Within r²SCAN, Cu3Ag7 (Cm, No. 8) is found to have a N(EF) of 0.26 per eV per atom.
CaIn2N2 (R-3m) was studied in r²SCAN, where its N(EF) equals 0.004 per eV per atom.